Simulation summary

a-Al-Hf-O-N (cation ratio Al:Hf = 80:20, N/(N+O) = 0.37) by r²SCAN with HSE06's shift (remark: a learned potential made the glass) => calculated Tauc optical gap 4.27 eV, refractive index (633 nm) 1.974